Bi4SeS (P-3m1), I substituting for Se, 1 in 6
functional: DFT-PBEsol
density of states within about 0.4 eV of the Fermi level: 0.406 states/eV per atom

Al2S3 (R-3), neutral Al vacancy (site 2 of 3), 70-atom cell, Al-rich
functional: DFT-PBEsol
defect formation energy: 6.12 eV

rock salt strontia (Fm3̄m), O-site H, 1 in every 16 substituted
functional: DFT-HSE06
calculated widest gap near the Fermi level: 4.657 eV
calculated gap between filled and empty levels: 0.000 eV
lab value: undoped SrO (Fm-3m): band gap 6.0 eV

rhombohedral NiRh₄ (R3̄m)
functional: DFT-r2SCAN
transverse speed of sound in a polycrystal: 3.527 km/s
elastic Debye temperature: 493.8 K

cubic Co₂MnGe (Fm3̄m), Mn-site Sn, 1 in every 8 substituted
functional: DFT-PBEsol
substitution energy: 1.69 eV

Mg9LaY2 (C2/m), neutral Mg vacancy (site 1 of 3), 36-atom cell
functional: DFT-r2SCAN
density of states within about 0.4 eV of the Fermi level: 0.850 states/eV per atom

monoclinic Sn₃Ag₂NiPd₆ (C2/m)
functional: SevenNet-l3i5 (machine-learned potential)
energy of formation: -0.37 eV per atom

lanthanum stannate pyrochlore, O-site As (next to 4 La), 1 in every 28 substituted
functional: DFT-HSE06
calculated widest gap near the Fermi level: 1.981 eV
calculated gap between filled and empty levels: 0.000 eV
net spin moment of the cell: 1 μB
largest spin moment on one atom: 0.470 μB
lab value: undoped La2Sn2O7 (pyrochlore, Fd-3m): band gap 4.3 eV